At the HISS level, Rb3TaTeSePo2 (Cm) shows a theoretical band gap of 2.17 eV.
According to LDA, ScRhFeCd (I-4m2) has a theoretical band gap of 0.00 eV.
At the r²SCAN level, NbTi3CN3 (P3m1) shows a spin polarisation near the Fermi level of 52.63 % and a largest spin moment on one atom of 0.598 μB.
At the r2SCAN+rVV10 level, Ti2PS2 (C2/m) shows a density of states within about 0.4 eV of the Fermi level of 0.424 states/eV per atom.